First-principles data

crystal, space group, case, method, remark, formation energy [eV]
GaZr2, "I4/mcm, No. 140", "neutral gallium on the zirconium site, 24-atom cell, Zr-rich growth conditions", GGA-PBE, -, 2.0
ZnHgSiSe4, "I-4, No. 82", "neutral missing mercury atom, 35-atom host supercell, chemical potentials taken from the elemental phases", GGA-PBE, -, 2.2
Al12Mo2NbTa, "Pmmm, No. 47", "neutral missing aluminum atom (site 1 of 6), 32-atom host supercell, chemical potentials taken from the elemental phases", GGA-PBEsol, -, 0.5
WTaS4, "Cm, No. 8", "neutral native tantalum interstitial, 36-atom host supercell, chemical potentials taken from the elemental phases", PBE+D3(BJ), -, -1.8
Al4PBi2Sb, "P3m1, No. 156", "neutral missing phosphorus atom, 32-atom host supercell, chemical potentials taken from the elemental phases", PET-MAD-S 1.6 (machine-learned potential), -, 3.7
eta2-AlCu, C2/m, "neutral Al vacancy (next to 3 Al and 8 Cu), 30-atom cell, Cu-rich", GGA-PBEsol, -, 1.4
ReMoS2Te2, "Imm2, No. 44", "neutral missing sulfur atom (next to 1 Mo and 2 Re), 24-atom host supercell, chemical potentials taken from the elemental phases", GGA-PBE, -, 3.6
Bi4P2Te5Se, "P3m1, No. 156", "neutral missing bismuth atom (site 1 of 4), 36-atom host supercell, chemical potentials taken from the elemental phases", GGA-PBEsol, -, 1.5
ZnPd, "R-3m, No. 166", "neutral carbon interstitial, 32-atom cell, Pd-rich growth conditions", PET-OMAD-S (machine-learned potential), -, 3.1
PtSnS4, "P3m1, No. 156", "neutral platinum on the sulfur site (site 4 of 4), 24-atom host supercell, chemical potentials taken from the elemental phases", PET-OMAD-S (machine-learned potential), doubtful: it includes the strain energy of another functional's geometry, 2.0
In2ScN3, Cmc21, "neutral Sc vacancy, 24-atom cell, from the pure elements", r2SCAN meta-GGA, doubtful: it includes the strain energy of another functional's geometry, 10.0
ordered WS0.5Se1.5, "P3m1, No. 156", "neutral lithium interstitial, 24-atom host supercell, chemical potentials taken from the elemental phases", GGA-PBEsol, doubtful: it includes the strain energy of another functional's geometry, -0.1
NbCu3Se3S, "R3m, No. 160", "neutral missing niobium atom, 32-atom host supercell, chemical potentials taken from the elemental phases", PW91, doubtful: it includes the strain energy of another functional's geometry, 5.3
NbTaLi2O6, "R3, No. 146", "neutral niobium on the tantalum site, 40-atom host supercell, chemical potentials taken from the elemental phases", TPSS, doubtful: it includes the strain energy of another functional's geometry, 0.5
ZnMg2O3, "P-3m1, No. 164", "neutral missing oxygen atom (next to 6 Mg), 24-atom host supercell, chemical potentials taken from the elemental phases", SevenNet-0 (machine-learned potential), -, 7.5
ordered Hf0.25Zr0.75O2, "Amm2, No. 38", "neutral native zirconium interstitial, 24-atom host supercell, chemical potentials taken from the elemental phases", SevenNet-0+D3(BJ) (machine-learned potential), -, 3.9
AlGa2InP4, "Cm, No. 8", "neutral missing gallium atom (site 1 of 2), 32-atom host supercell, chemical potentials taken from the elemental phases", GGA-PBEsol, -, 4.0
Ga2Sc2Mg, "P4/mbm, No. 127", "neutral native gallium interstitial, 30-atom host supercell, chemical potentials taken from the elemental phases", GGA-PBEsol, -, 0.5
ordered SnBr0.5I1.5, "P3m1, No. 156", "neutral missing tin atom (next to 6 I), 24-atom host supercell, chemical potentials taken from the elemental phases", DFT-LDA, -, 2.2
Cr3MoB4, "Amm2, No. 38", "neutral missing chromium atom (site 2 of 2), 24-atom host supercell, chemical potentials taken from the elemental phases", r2SCAN meta-GGA, doubtful: it includes the strain energy of another functional's geometry, 2.2
Co4NbTi, "F-43m, No. 216", "neutral titanium on the niobium site, 24-atom host supercell, chemical potentials taken from the elemental phases", SCAN, doubtful: it includes the strain energy of another functional's geometry, -0.6
GeSb2SeTe3, -, "neutral missing selenium atom in a sheet, 28-atom host supercell, chemical potentials taken from the elemental phases", GGA-PBE, doubtful: it includes the strain energy of another functional's geometry, 1.5
Al4Ga4P7As, "P3m1, No. 156", "neutral missing aluminum atom (site 2 of 4), 48-atom host supercell, chemical potentials taken from the elemental phases", MACE-MPA-0 (machine-learned potential), -, 4.0
spinel zinc thioaluminate, -, "neutral missing zinc atom, 28-atom host supercell, chemical potentials taken from the elemental phases", MACE-MPA-0 (machine-learned potential), -, 3.2
ordered Mg0.5Zn0.5O, "P3m1, No. 156", "neutral missing magnesium atom (site 3 of 3), 36-atom host supercell, chemical potentials taken from the elemental phases", DFT-LDA, doubtful: it includes the strain energy of another functional's geometry, 8.9
ordered GaTe0.75S0.25, "P3m1, No. 156", "neutral missing sulfur atom, 32-atom host supercell, chemical potentials taken from the elemental phases", PBE+D3(BJ), -, 3.4
CuAu-I-type GaAs0.5Sb0.5, -, "neutral lithium interstitial, referenced to the elemental phases, 32 atoms per supercell, biaxial ε_∥ = +2.4% in (001)", r2SCAN+D4, doubtful: it includes the strain energy of another functional's geometry, -0.2
ordered Ge0.5Si2.5N4, "I-4, No. 82", "neutral missing silicon atom (site 2 of 2), 28-atom host supercell, chemical potentials taken from the elemental phases", GGA-PBE, -, 9.7
Ga2CS, "R3m, No. 160", "neutral missing gallium atom (3-fold site), 28-atom host supercell, chemical potentials taken from the elemental phases", DFT-LDA, doubtful: it includes the strain energy of another functional's geometry, 5.1
In5CuSe8, "F-43m, No. 216", "neutral copper on the selenium site (next to 1 Cu and 3 In), 28-atom host supercell, chemical potentials taken from the elemental phases", r2SCAN+D3(BJ)-ATM, -, 3.4
rock-salt CaTe, Fm-3m, "neutral Cu interstitial, 32-atom cell, Te-rich", r2SCAN+D3(BJ)-ATM, -, 2.0
nickel monosilicide, "Pmmn, No. 59", "neutral carbon interstitial, 32-atom cell, Ni-rich growth conditions", SevenNet-0 (machine-learned potential), doubtful: it relaxed to a cell whose proportions differ from the given one's by over 8%, 1.7